At the LAK on r²SCAN geometries level, an O atom (bonded to 1 In and 2 Ga; 1.82 Å from the defect) at interstitial H (charge -1; as a hydroxyl; nearest metals Zn at 2.6 Å, In at 2.6 Å, Ga at 2.6 Å, Zn at 2.6 Å and Ga at 2.7 Å) in amorphous multicomponent oxide with In, Ga and Zn cations in a mole ratio of 5:1:3 (remark: such values missed their lab check; a learned potential made the glass; it may ionize in a larger cell; metals trap two of the electrons, and in HSE06 such forms are almost never as stable as charge +1; includes a lasting rearrangement of the glass) shows a quadrupole coupling C_Q of ¹⁷O of 4.59 MHz.

According to r2SCAN meta-GGA, a Ga atom (bonded to 5 O; 3.54 Å from the defect) at an O vacancy holding one H (charge -1; as H on metal; the missing O was bonded to 1 In, 1 Ga and 1 Zn; nearest metals Ga at 1.8 Å, Zn at 2.5 Å, In at 2.6 Å, Zn at 3.0 Å and In at 3.5 Å) in amorphous multicomponent oxide with In, Ga and Zn cations in a mole ratio of 4:2:3 (remark: not checked against measurements; a learned potential made the glass; it may ionize in a larger cell; metals trap two of the electrons, and in HSE06 such forms are almost never as stable as charge +1; without the cell's charged background, about 0.2 eV higher per unit of positive charge; with the core hole its sign may differ) has an initial-state Ga 1s binding-energy shift (relative to its element's mean in the defect-free film) of 0.18 eV and an initial-state Ga 1s binding-energy shift (relative to the same atom without the defect) of -0.09 eV.

According to RPBE//r²SCAN+rVV10, the ligand transfer Cl* + Si(CH3)3(NMe2) → NMe2* + SiCl(CH3)3, which hands NMe2 to a top Cu atom (originally bonded to 3 Cl) on (110) facet of CuCl (1.60 nm² supercell) (remark: not checked against measurements; other bonds change too; the product has a lower form; the whole slab distorted, so it may not be the real surface) has a reaction energy (from the separated reactants to the separated products) of 0.77 eV and a desorption energy of the gaseous product of -0.44 eV.

At the r²SCAN+rVV10 level, brookite TiO2 with 2 Ca for Ti and 2 O vacancies in 8 formula units (most stable arrangement identified, P1 cell fully relaxed at 0 GPa) (remark: not checked against measurements; the brookite cell is probably only metastable; the brookite cell is partly reconstructed; the brookite cell's phonons weren't tested) shows a mean bond length of Ti of 1.910 Å, an effective coordination number of Ti of 5, a mean bond length of Ca of 2.345 Å and an effective coordination number of Ca of 5.8.

According to RPBE//r²SCAN+rVV10, the reaction O(g) → O(surface) on Ge(100)-(2×1) + 1 H per dimer atom + 3.1 O/nm² (1.28 nm² supercell) (remark: r2SCAN+rVV10 missed its lab check on metals; a rebuilt layer, which a real surface needn't reach) has a mean reaction energy (from zero up to this coverage) of -5.25 eV.

At the HSE06 hybrid DFT level, a palladium dopant on a gallium site (Pd_{Ga}) in gallium arsenide (charge -1, spin 1, about C3v symmetry, nucleus: Ga with 4 As at 2.42 to 2.46 Å, 4.09 Å from the atom with the most spin, mean of 3 alike) (remark: the ground state is unsure; sensitive to the k-mesh; rough, as it's sensitive to the k-mesh; the isotropic part lacks core polarization) shows a principal ⁶⁹Ga hyperfine value (smallest in size) of -14.5 MHz, a principal ⁶⁹Ga hyperfine value (middle in size) of -14.6 MHz and a principal ⁶⁹Ga hyperfine value (largest in size) of -15.2 MHz.

At the HSE06 hybrid DFT level, a calcium–lithium defect pair (Ca_{Hf}–Li_{i}) in monoclinic hafnium oxide (lowest-energy configuration for each charge state) (remark: it may have changed its form; not checked against measurements) shows a change in formation energy at +2% biaxial strain in the (001) plane (charge -1, Fermi level at the valence band top) of -366 meV.

At the optB88-vdW//rev-vdW-DF2 level, an adlayer of EtCp on Rh(100) (1.82 nm² cell) (remark: not checked against measurements) shows a mean formation energy per adsorbate (0.6 per nm², against CH4(g) and H2(g)) of 4.20 eV, a mean formation energy per adsorbate (1.1 per nm², against CH4(g) and H2(g)) of 4.24 eV, a mean formation energy per adsorbate (1.7 per nm², against CH4(g) and H2(g)) of 4.27 eV, a mean formation energy per adsorbate (2.2 per nm², against CH4(g) and H2(g)) of 4.28 eV and a mean formation energy per adsorbate (2.8 per nm², against CH4(g) and H2(g)) of 4.38 eV.

According to r²SCAN+rVV10, one Cl guest atom on free-standing monolayer 1H-WS2 with a top-and-bottom pair of V_S (closest possible) (remark: bonds of the sheet break open; the atom probably desorbs more easily than it passes) has a zero-point correction to the barrier to pass through the sheet from where it lands of 0.00 eV.

According to r²SCAN+rVV10, the Nb monomer at an A step (square microfacet) on Ir(111) has a distance to the nearest Ir atom (at the step's foot) of 2.49 Å, a Bader charge (at the step's foot) of 1.36 e and a magnitude of its Hirshfeld spin moment (at the step's foot) of 0.00 μB.

At the r²SCAN+rVV10 level, a P4mm KNbO3(001) slab between two NbO2-terminated SrNbO3(001) electrodes held at the same potential (17 cation planes thick, ending in KO, cubic perovskite SrNbO3 strained to fit the film, started as one domain, polarity named as it started, planes counted from the interface that the polarization points away from) (remark: not checked against measurements; the film split into two opposed domains, so its polarization and field are only means) shows an out-of-plane polar cation-anion offset in cation plane 13 of -0.07 Å, an out-of-plane polar cation-anion offset in cation plane 14 of -0.14 Å, an out-of-plane polar cation-anion offset in cation plane 15 of -0.11 Å, an out-of-plane polar cation-anion offset in cation plane 16 of -0.18 Å and an out-of-plane polar cation-anion offset in cation plane 17 of -0.19 Å.

At the DFT (PBEsol) level, the step edge parallel to [010] between (100) terraces of cubic tungsten (space group Im-3m, no. 229) (average over 9-fold coordinated W atoms (neighbors within 3.28 Å) on the stepped (701) surface with 11.1 Å wide terraces and unreconstructed single-layer steps) shows an outward displacement from the bulk site (normal to the vicinal surface) of -0.17 Å, a mean change in its bond lengths from the bulk of -2.1 % and a centre of its occupied d states (relative to the Fermi level) of -2.06 eV.

According to DD-PBE0, an O vacancy in amorphous In-Ga-Sn-Zn oxide (In:Ga:Sn:Zn = 2:1:1:2) (remark: a learned potential made the glass; leaves out levels buried in the valence band; some of its traps are shallow in r2SCAN, and may ionise in a larger cell) has a standard deviation over sites of the filled Kohn-Sham defect level (charge 0) of 0.33 eV.

According to r²SCAN with a full core hole, an O atom (neighbours Ga at 1.83 Å (which has 4 O), Ga at 1.89 Å (4 O), Ga at 1.94 Å (5 O)) in Ga2O3 in the amorphous phase (quenched structure 6, no defects, broadening of 1 eV, energy axis shifted so the ZnO peak matches experiment) (remark: not checked against measurements; a learned potential made the glass) has a peak cross-section of the O K-edge absorption (1st of 2 peaks) of 1.27 Mb and a peak cross-section of the O K-edge absorption (2nd of 2 peaks) of 1.05 Mb.

At the PBEsol on HSE06 geometries level, Sc on Zr's site next to a vacancy of O in monoclinic ZrO2 (space group P21/c) (charge 0, spin 1/2, on the O site with 3 Zr at a mean 2.09 Å, about C1 symmetry, nucleus: Zr with 7 O at 2.06 to 2.27 Å, 3.4 Å from the atom with the most spin) (remark: not checked against measurements) shows a quadrupole coupling eQVzz/h of ⁹¹Zr of -26.7 MHz.

According to RPBE//r²SCAN+rVV10, the etch step (*O)2SiF2 + HF(g) + NH3(g) → (*O)SiF3 + *OH + NH3(g) (HF breaking the Si-O back bond, with NH3 as the proton's relay) on amorphous SiO2 surface bearing 4.1 OH per square nanometre (Si site with initial d(Si–F) = 1.58, 1.58 Å and d(Si–O) = 1.59, 1.61 Å, 1.45 nm² supercell) (remark: not checked against measurements; a proton is already shared or passed in the adsorbed state; one patch of a glass that a learned potential made; one site of one small amorphous model; the reference surface relaxed to a lower form; the surface is metastable, as it has a lower form) has a co-adsorption energy of both molecules before reaction (negative if bound) of -0.98 eV.

At the CCSD(T)//ωB97X-D3(BJ) level, the reaction of Al(C2H5)Cl2 with HCl to form AlCl3 and C2H6 in the gas phase shows a reaction enthalpy at 298 K of -147.8 kJ/mol.

At the HSE06 hybrid DFT level, N on P's site next to Zn on Ga's site in zinc-blende GaP (space group F-43m) (in its lowest form at each charge) (remark: not checked against measurements) shows a lowest principal value of the elastic dipole (positive if it expands the crystal) (charge -1, Fermi level at the valence band top) of -12.6 eV, a middle principal value of the elastic dipole (positive if it expands the crystal) (charge -1, Fermi level at the valence band top) of -12.6 eV and a highest principal value of the elastic dipole (positive if it expands the crystal) (charge -1, Fermi level at the valence band top) of -11.4 eV.

At the optB88-vdW//rev-vdW-DF2 level, the surface reaction AlH(ads) → Al(ads) + H(ads) on Al/Ru-terminated RuAl(110) (remark: the same calculation in rev-vdW-DF2 missed its lab check) shows an activation barrier from the adsorbed reactant of 0.03 eV.

According to PBEsol ΔSCF on r²SCAN+rVV10 geometries, a C atom (in C4H12NSi; bonded to 3 H and N; C-N 1.47 Å) of reacted SiMe2(NMe2)2 (split into C4H12NSi (on Ta) and C2H6N (on Ta)) on bare θ-TaN(0001), ending in Ta (θ = 1.12 nm⁻²) (remark: not checked against measurements; the surface is metastable, as it has a lower form; other products may be lower) has a core-level C 1s binding-energy shift (relative to C bonded to 3 H and N in gaseous SiMe2(NMe2)2, after adding the adsorbate-free surface's work function) of -0.33 eV.

According to RPBE on rescaled PBEsol geometries, a free-standing 0.68 nm thick (111) film of Pt (space group Fm-3m) (3 atomic layers, with 7.5 N atoms/nm² adsorbed in an ordered layer on the top face) (remark: not checked against measurements) has an adsorption energy per N atom (against ½ N2, negative if bound, without zero-point energy) of 0.95 eV.

According to r²SCAN ΔSCF, a fluorine–hafnium defect pair (F_{O}–Hf_{Y}) in bixbyite yttrium oxide (charge 0, on the Y site with 6 O at 2.25 to 2.33 Å, atom: O with 1 Hf at 2.07 Å and 3 Y at 2.33 to 2.40 Å, 2.1 Å from the defect) (remark: such values missed their lab check) has a core-level O 1s binding-energy shift (relative to the perfect crystal) of 0.33 eV, an initial-state part of the O 1s shift (relative to the perfect crystal) of 0.43 eV and a final-state (screening) part of the O 1s shift (relative to the perfect crystal) of -0.10 eV.

According to ωB97X-D3(BJ), the transition state of the gas-phase protolysis SiHCl2OH + H2O → SiCl2(OH)2 + H2 (singlet path) has a magnitude of the imaginary frequency of 1335 cm-1, a Si-H distance (additional bond between the two reactants) of 1.85 Å, a Si-H Mayer bond order (additional bond between the two reactants) of 0.18 and a total Hirshfeld charge on the first reactant's atoms of -0.16 e.

According to rev-vdW-DF2, the reaction Ir(C2H4)2(Cp)* → Ir(C2H4)(Cp)* + C2H4* on Si-terminated IrSi(011) (axes b < a < c) (remark: the saddle has no imaginary mode on a rigid slab) has a Ir-C distance in the transition state (breaking bond) of 3.20 Å, a net Bader charge on the adsorbate in the transition state of -0.95 e and a zero-point correction to the forward barrier of -0.11 eV.

According to a mean-field microkinetic model on RPBE//rev-vdW-DF2 (worse than guessing on published processes), thermal ALD of Ru on Ru(10-11) from Ru(cymene)(chd), then N2H4 (doses: 10 Pa for 2 s then 100 Pa for 10 s, with 5 s purges, chd: 1,3-cyclohexadiene, cymene: p-cymene) (remark: this model missed its lab check; the model has no sink for the precursor's carbon, so any that stays limits growth; no growth of Ru; that may be false, as this functional puts deposition too far uphill) has a net Ru growth per cycle (100 °C) of 0.00 atoms/nm², a net Ru growth per cycle (200 °C) of 0.00 atoms/nm², a net Ru growth per cycle (300 °C) of 0.00 atoms/nm² and a net Ru growth per cycle (400 °C) of 0.00 atoms/nm².

According to r2SCAN meta-GGA, an O atom (bonded to 3 In; 1.80 Å from the defect) at an O vacancy holding two H (charge +2; as one H on metal and a hydroxyl; the missing O was bonded to 2 In and 2 Ga; nearest metals Ga at 1.9 Å, In at 2.2 Å, In at 2.3 Å, Ga at 3.3 Å and Ga at 3.5 Å) in amorphous InGaO_x (In/Ga = 2/1) (remark: not checked against measurements; a learned potential made the glass; without the cell's charged background, about 0.2 eV higher per unit of positive charge; with the core hole its sign may differ) has an initial-state O 1s binding-energy shift (relative to its element's mean in the defect-free film) of 0.39 eV and an initial-state O 1s binding-energy shift (relative to the same atom without the defect) of 0.62 eV.

At the r²SCAN+rVV10 level, the band of the antisymmetric deformation of CH3 bonded to Mo and Si (the higher in wavenumber of 2 such; 2 modes per cell) at the reacting site after the step SiHMe3 → SiMe3* + H* on bare Mo(110) (1.1 nm² cell) (remark: such values missed their lab check in r2SCAN+rVV10; the product may have lower forms) shows a harmonic wavenumber of the band's lowest mode of 1449 cm-1 and a harmonic wavenumber of the band's highest mode of 1456 cm-1.

According to DD-PBE0 on r²SCAN geometries, Ca interstitial in a-Al3O3N (+2 charge state, average over supercells) (remark: not checked against measurements; a learned potential made the glass; the glass settles at the lowest site, which raises the barrier) has a barrier to migrate 10 Å from its lowest site of 3.02 eV.

According to RPBE//r²SCAN+rVV10, the etch step F(g) → F (on its neighbour Si), with the surface's Si-Si parted (the first reaction of F• near the C-Si back bond of (*Si)CF3; once the site has reacted with 2 F2; C in place of the reacting Si atom) on F-terminated Si(100)-(2×1), one F per dimer atom (1.18 nm² supercell) (remark: not checked against measurements) has a reaction energy (from the separated reactants to the product) of -3.11 eV.

According to RPBE//r²SCAN+rVV10, the reaction Cl* → Cl(g) (desorption of a radical) at a surface In atom on otherwise clean InSb(110) surface (an adjacent Sb free of adsorbates, cell area 1.80 nm²) (remark: not checked against measurements) has a desorption energy of 2.46 eV.

According to r²SCAN on HSE06 geometries, Mn on Al's site in wurtzite AlN (space group P63mc) (charge +1, spin 3/2, about Cs symmetry, nucleus: N with 1 Mn at 1.87 Å and 3 Al at 1.93 to 1.95 Å, 1.87 Å from the atom with the most spin, mean of 2 alike) has a quadrupole coupling eQVzz/h of ¹⁴N of 2.01 MHz and a net spin on the atom (in its Voronoi cell) of -0.024 electrons.

At the r²SCAN on HSE06 geometries level, the nickel interstitial (Ni_{i}) in α-alumina (charge +1, spin 1/2, about Ci symmetry, nucleus: Al with 6 O at 1.84 to 1.99 Å, 3.68 Å from the atom with the most spin, mean of 2 alike) (remark: the sign means little, as η is near 1) shows a quadrupole coupling eQVzz/h of ²⁷Al of 2.08 MHz.